{"compound": "Mg3CdTi4N8", "space_group": "P1", "method": "GGA-PBEsol", "formation energy [eV per atom]": -1.23}